- β-Ga2O3 (C2/m), Be on Ga's site next to Be on Ga's site: PBE0 transition level above valence band (0/-1) 1.55 eV, transition level above valence band (-1/-2) 1.99 eV
- InGaSe3 (#36): HSE06 calculated layer band gap 2.18 eV
- La2Zn2SbAsO2 (P4mm), (102) surface, ending in O over Zn and Sb, from the bulk band edges: r²SCAN electron affinity 3.13 eV
- (100) La4As2O3S6 surface (#45), top layer As (out of AsS), then S, S, S (out of AsS) and La, from the bulk band edges: r²SCAN electron affinity 2.98 eV
- HfO2 (P21/c), In migration by the interstitial mechanism, monoclinic, charge +1: r²SCAN migration barrier (within the (1 0 0) plane) 2.16 eV, upper bound on the migration barrier (in all three dimensions) 2.31 eV
- alpha-Ga4GeO8, F substituting for O (F(O)), 4i site at (0.16, 0, 0.22), under the growth conditions most favorable for the defect: r2SCAN with HSE06 band edges formation energy with Fermi level at valence band top (charge +1) -2.56 eV, formation energy with Fermi level at valence band top (charge 0) 1.65 eV, formation energy with Fermi level at valence band top (charge -1) 6.48 eV
- BaSr4Au2O8 (#139), O interstitial (O(i)): r2SCAN with HSE06 band edges transition level above valence band (0/-1) 0.44 eV, transition level below conduction band (0/-1) 2.58 eV, transition level above valence band (-1/-2) 1.71 eV, transition level below conduction band (-1/-2) 1.31 eV
- TiNiBe4 (#216): r²SCAN magnetisation 0.40 T, spin polarisation at Fermi level 74 %
- (100) Pt3V2S8 surface (#55), top layer S, then Pt, S, S, V and S, from the bulk band edges: HSE06 ionization energy 5.45 eV
- MgCdTe2 (P3m1), (11-20) surface, ending in MgCdTe2 over MgCdTe2, from the bulk band edges: HSE06 ionization energy 5.95 eV
- BaBe2Si2O7 (#31), K substituting for Ba (K(Ba)): DD-RSH-CAM (remark: further charges may be stable) transition level above valence band (0/-1) 2.41 eV, transition level below conduction band (0/-1) 7.45 eV
- β-Ta2N, single copper impurity atom: r²SCAN (remark: it replaces Ta; with a chemical potential of -0.39 eV for the replaced atom) heat of solution from its element 2.14 eV